Computed values

r²SCAN gives S_Si–Sn_Si in silicon (charge 0) (remark: such values missed their lab check; one k-point can split like atoms by about 0.3 eV; the frozen core may make Si's shifts 10 to 20% too large) an initial-state Si 2p core-level binding-energy shift relative to the perfect crystal, averaged over 2 atoms 3.0 Å from the defect center of 0.56 eV, a Si 2p E_B(defective) − E_B(pristine) in the initial-state picture for an atom 3.1 Å from the defect centre of 0.53 eV, an initial-state Si 2p core-level binding-energy shift relative to the perfect crystal, averaged over 3 atoms 3.2 Å from the defect center of 0.11 eV, an initial-state Si 2p core-level binding-energy shift relative to the perfect crystal, averaged over 2 atoms 4.0 Å from the defect center of 0.10 eV, an initial-state Si 2p core-level binding-energy shift relative to the perfect crystal, averaged over 3 atoms 4.8 Å from the defect center of 0.07 eV and an initial-state Si 2p core-level binding-energy shift relative to the perfect crystal, averaged over 3 atoms 4.9 Å from the defect center of 0.10 eV.
r²SCAN gives Ge_Si–N_O in alpha-quartz silica (P3_221, no. 154) (charge -1) (remark: such values missed their lab check) a Si 2p E_B(defective) − E_B(pristine) in the initial-state picture for an atom 3.7 Å from the defect centre of -0.74 eV and an O 1s E_B(defective) − E_B(pristine) in the initial-state picture for an atom 3.8 Å from the defect centre of -0.75 eV.
r²SCAN predicts that a vanadium dopant on a Si site in β-silicon nitride (charge +1) (remark: such values missed their lab check; the frozen core may make Si's shifts 10 to 20% too large) has an initial-state Si 2p core-level binding energy shift relative to the pristine crystal, averaged over 2 atoms at 3.0 Å from the defect center (lower value of 2 inequivalent site types at that distance) of 0.55 eV, a Si 2p BE(defective) − BE(pristine), initial state only, single atom, higher-valued of 2 kinds of site at 3.0 Å from the defect centre of 0.62 eV, a silicon 2p initial-state core-level shift (CLS) in binding energy with respect to the pristine crystal, for the one atom with the lower value among 2 inequivalent types 3.1 Å from the center of the defect of 0.55 eV and a mean Si 2p BE shift vs. defect-free bulk in the initial-state approximation (4 atoms 3.1 Å from the defect centre, higher-valued of 2 groups at this distance) of 0.63 eV.
r²SCAN predicts that F on O's site next to a vacancy of Si in Si2N2O (Cmc21) (charge -3) (remark: such values missed their lab check; the frozen core may make Si's shifts 10 to 20% too large) has a Si 2p E_B(defective) − E_B(pristine) in the initial-state picture for an atom 2.4 Å from the defect centre of -1.30 eV, a Si 2p E_B(defective) − E_B(pristine) in the initial-state picture for an atom 3.0 Å from the defect centre of -2.89 eV, a Si 2p E_B(defective) − E_B(pristine) in the initial-state picture for an atom 3.2 Å from the defect centre of -2.87 eV, an initial-state Si 2p core-level binding-energy shift relative to the perfect crystal, averaged over 2 atoms 3.3 Å from the defect center of -2.88 eV, a Si 2p E_B(defective) − E_B(pristine) in the initial-state picture for an atom 3.4 Å from the defect centre of -2.90 eV and a Si 2p E_B(defective) − E_B(pristine) in the initial-state picture for an atom 3.6 Å from the defect centre of -2.82 eV.